Formula  Method  Shortest distance across [Å]  Interface dipole [eV]
titanium(10-10) [P63/mmc]/hafnium silicate (110) [I41/amd] interface  r2SCAN+rVV10  2.14  -0.157